freestanding (111)-oriented HfO₂ thin film 6 cation layers thick, cut from the ferroelectric orthorhombic Pca2_1 phase, polarization along c, 1×2 surface cell, positive and negative polar surfaces bearing 2 OH⁻ and 2 H⁺ respectively, La-doped (2 on Hf sites, with 1 O vacancy, per 90 Å² cell), dopants in the surface cation layer on the positive side
functional: LDA on r2SCAN+rVV10 geometries
remark: the same calculation in r2SCAN+rVV10 missed its lab check
relative energy of La at this site vs. the film center (negative if more stable here): -2.239 eV per La

free-standing (-111) slab of monoclinic (P21/c) Hf₀.₅Zr₀.₅O₂ with 6 cation layers, Hf and Zr in alternate planes, with 2 H2O taken up on each face, doped with 1 La for Hf and 1 interstitial H per 44 Å² cell, dopants in the second cation layer at the face with the higher vacuum level before doping
functional: r2SCAN+rVV10
remark: this method missed its lab check
relative energy of La at this site vs. the film center (negative if more stable here): 0.010 eV per La